| compound | case | method | energy of the S = 1/2 state relative to the S = 3/2 state [kJ/mol] | energy of the S = 5/2 state relative to the S = 3/2 state [kJ/mol] |
|---|---|---|---|---|
| gaseous Cr(hfac)3 | from the crystal with space group P21/c, 4 formula units per primitive cell | r2SCAN on an unrelaxed geometry taken from a crystal | 104 | 271 |